Simulation summary

| Compound | Symmetry | Method | Mean atomic volume [Å3/atom] |
|---|---|---|---|
| ZrAuGe2 | P4/nmm | HSE12s | 18 |
| LaAcRb2Se4 | P2/m | PBEsol | 34 |
| MoHfS2Te2 | P-3m1 | rVV10 | 25 |
| CuTeF6 | Fm-3m | optB88-vdW | 17 |
| NiPtSi4 | P4/mmm | PBEsol | 15 |
| In3BSb4 | I-42m | r²SCAN | 30 |
| W3TaSi8 | Pmmm | PBEsol | 14 |
| TaTlBa2O6 | Fm-3m | PET-OMat-S (machine-learned potential) | 15 |